[DFT-PBEsol] rhombohedral scandium indium aluminum oxide (ScInAl2O6) (space group R3), (11-20) biaxial strain, ε∥ = +2%, ε⊥ = 0: average in-plane stress (σxx + σyy)/2 (tensile > 0) = 7.566 GPa
[DFT-PBEsol] trigonal Au-Ni-Pd-Sn compound AuNiPdSn (space group P3m1), biaxially strained by -3% in the (11-20) plane: average in-plane stress (σxx + σyy)/2 (tensile > 0) = -3.499 GPa
[DFT-PBE] trigonal Yb-Mg-Bi compound YbMg2Bi2 (space group P-3m1), biaxially strained by +2.4% in the (0001) plane: average in-plane stress (σxx + σyy)/2 (tensile > 0) = 1.775 GPa
[DFT-PBEsol] Ga5As4Sb (space group Imm2), +1.5% biaxial strain in the (010) plane: average in-plane stress (σxx + σyy)/2 (tensile > 0) = 2.001 GPa
[rev-vdW-DF2] trigonal Ge2Ga2Te5 (space group P-3m1), (0001) biaxial strain, ε∥ = +2.4%, ε⊥ = 0: average in-plane stress (σxx + σyy)/2 (tensile > 0) = 2.164 GPa
[DFT-PBE] rhombohedral cadmium aluminum indium oxide (Cd2AlIn3O8) (space group R-3m), biaxially strained by +2.4% in the (0001) plane: average in-plane stress (σxx + σyy)/2 (tensile > 0) = 5.671 GPa
[DFT (LDA)] ZnO (space group P4/mmm), -1.2% biaxial strain in the (001) plane (remark: doubtful): average in-plane stress (σxx + σyy)/2 (tensile > 0) = -7.771 GPa
[PBE+D3(BJ)] monoclinic NbPt3S6Se2 (space group P2/m), biaxially strained by -1% in the (100) plane: average in-plane stress (σxx + σyy)/2 (tensile > 0) = -1.342 GPa
[DFT-PBEsol] orthorhombic indium gallium aluminum antimonide (In2Ga3AlSb6) (space group Pmm2), biaxially strained by +2.4% in the (100) plane: average in-plane stress (σxx + σyy)/2 (tensile > 0) = 2.153 GPa
[DFT-PBE] rhombohedral ordered In1.5Al0.5O3 (space group R3), (0001) biaxial strain, ε∥ = +2.4%, ε⊥ = 0: average in-plane stress (σxx + σyy)/2 (tensile > 0) = 9.325 GPa
[DFT-PBEsol] orthorhombic Ag3Sn, biaxially strained by +2.4% in the (001) plane: average in-plane stress (σxx + σyy)/2 (tensile > 0) = 2.638 GPa
[DFT (LDA)] FeAsS (space group P21/c), -3% biaxial strain in the (100) plane: average in-plane stress (σxx + σyy)/2 (tensile > 0) = -15.95 GPa
[WC] cubic copper palladium nitride (Cu3PdN) (space group Pm-3m), (110) biaxial strain, ε∥ = +3%, ε⊥ = 0 (remark: doubtful): average in-plane stress (σxx + σyy)/2 (tensile > 0) = 10.82 GPa
[DFT-PBEsol] PdAu2In3 (space group Cmmm), -3% biaxial strain in the (100) plane, other dimensions held: average in-plane stress (σxx + σyy)/2 (tensile > 0) = -6.543 GPa
[DFT-PBE] tetragonal Mg-Ru-Sn compound MgRuSn4 (space group I4/mcm), (001) biaxial strain, ε∥ = +2.4%, ε⊥ = 0: average in-plane stress (σxx + σyy)/2 (tensile > 0) = 3.793 GPa
[DFT-PBE] phenacite-type Ge3N4, biaxially strained by -1% in the (0001) plane: average in-plane stress (σxx + σyy)/2 (tensile > 0) = -3.958 GPa